Simulation summary

At the r2SCAN meta-GGA level, Ba2As6O11 (P1) shows an isochoric specific heat capacity (298 K) of 0.416 J g⁻¹ K⁻¹.
According to r2SCAN meta-GGA, petzite (AuAg3Te2) has an isochoric specific heat capacity (298 K) of 0.190 J g⁻¹ K⁻¹.
According to r2SCAN meta-GGA, Ni4Zr3Sb2As2 (I-42m) has an isochoric specific heat capacity (298 K) of 0.285 J g⁻¹ K⁻¹.
At the r2SCAN meta-GGA level, Zn2SiO4 (Pbca) shows an isochoric specific heat capacity (298 K) of 0.551 J g⁻¹ K⁻¹.